Calculated properties

formula; symmetry; theory; result; experimental value
Al2CO; R-3m; r2SCAN; "shear modulus 137 GPa; Young modulus 335 GPa; transverse contraction ratio 0.23; density 3.44 g/cc; bulk modulus 204 GPa; universal anisotropy 0.12"; Al2CO (wurtzite, P63mc): density = 3.09 g/cm³ (X-ray density)
Zr6In5Ga; Immm; r2SCAN; "400–700 nm absorption cross section per volume of a sphere in water in the small-particle limit 14 μm²/μm³; 700–1350 nm absorption cross section per volume of a sphere in water in the small-particle limit 6.4 μm²/μm³"; -
C20H26CoF8N4O10; P-1; HSE06; calculated lowest direct bandgap 4.81 eV; -
Zr2CuAg; Pmma; r2SCAN; calculated bandgap 0.0 eV; -
TaRu2Rh; P4/mmm; r2SCAN; "nearest-neighbour spacing d(Ru–Ru) 2.73 angstrom; dNN(Ta–Rh) 2.73 angstrom"; -
La4Mg7Ge6; C2/m; r2SCAN; "elastic constant C44 48.1 GPa; elastic constant C55 39.4 GPa; elastic constant C66 52.1 GPa; elastic constant C15 11.0 GPa; elastic constant C25 -5.7 GPa; elastic constant C35 0.5 GPa"; -
SrPt2Sn2; P4/nmm; r2SCAN; "ε″ (interband, 0.5 eV) 43; ε″ (interband, 0.75 eV) 54; ε″ (interband, 1 eV) 42; ε″ (interband, 1.25 eV) 25; ε″ (interband, 1.5 eV) 20; ε″ (interband, 2 eV) 13"; -
Ir2GeSb; Pmc21; r2SCAN; "ε″ (interband, 3 eV) 14; ε″ (interband, 5 eV) 13"; -